Compound  Symmetry  Case  expt.  Method  Remark  Result
MoTe$_{4}$W  No. 187  -  -  HSE06@PBE  -  computed electronic band gap 1.1 eV
MgHgI4  P-4m2  +1.5% biaxial strain in the (001) plane, other dimensions held  -  PBE+D3(BJ)  without LO-TO splitting  ω$_{max}$(Γ) 291 cm⁻¹
α-tin(II) oxide  -  +2.4% isotropic strain within the (001) plane  -  r²SCAN+D3(BJ)  -  relative change in the (001) interplanar spacing -1.692 %
Ge$_{2}$S$_{3}$Sn  No. 139  -  -  PBE  -  lattice parameter along the a axis 3.954 Å; c-axis lattice parameter 16.83 Å; ρ 4.545 g cm⁻³; nearest-neighbor distance averaged over all atoms 2.646 Å
AlN$_{4}$Ti$_{3}$  No. 221  -  -  PET-OMat-S (machine-learned potential)  -  cell volume per atom 9 Å^3/atom
Mo2RuN3  Cmc21  -  -  r²SCAN  -  N(E) within ~0.4 eV of E$_{F}$ 0.462 states/eV per atom
Co$_{4}$Mn$_{5}$Pd  No. 83  -  -  MACE-MPA-0 (machine-learned potential)  -  Hill-averaged shear modulus G$_{H}$ 85.21 GPa; Young's modulus (Voigt–Reuss–Hill average) 218.8 GPa; elastic constant C$_{11}$ 284.2 GPa; elastic constant C$_{12}$ 92.00 GPa; elastic constant C$_{13}$ 132.2 GPa; elastic constant C$_{33}$ 236.4 GPa
CoFe  No. 166  -  CoFe (ordered CsCl type, Pm-3m): saturation moment per atom = 2.5 μB (298 K, atomically ordered, approximate value)  optB88-vdW  -  net spin moment 2.0 μB/atom
Co$_{6}$MoZr  No. 25  -  -  SevenNet-l3i5 (machine-learned potential)  -  Hill-averaged shear modulus G$_{H}$ 41.91 GPa; Young's modulus (Voigt–Reuss–Hill average) 116.5 GPa
CuInS2  -  sheet  -  PBEsol  -  ionization potential (IP) 5.7 eV
Co$_{2}$FP  No. 166  -  -  PBEsol  -  ΔE$_{f}$ -0.6 eV atom⁻¹
BLiSe$_{2}$  No. 156  -  -  r²SCAN  doubtful: it includes the strain energy of another functional's geometry  ΔE$_{f}$ -0.4 eV atom⁻¹
K$_{3}$NbO$_{8}$  No. 121  +2.4% isotropic strain within the (100) plane  -  r²SCAN  -  cell volume per atom 16 Å^3/atom
GeSiO4  P63  at 9 GPa  -  WC  -  cell volume per atom 14 Å^3/atom
Ga$_{2}$InP$_{3}$  No. 146  -  -  PBEsol  -  hole effective mass (harmonic mean over directions) 0.221 mₑ
elemental silicon-II  -  -  -  LDA  -  ρ$_{0λ}$ within the basal plane 6.135 10⁻¹⁶ Ω m²; ρλ along the c-axis 6.112 10⁻¹⁶ Ω m²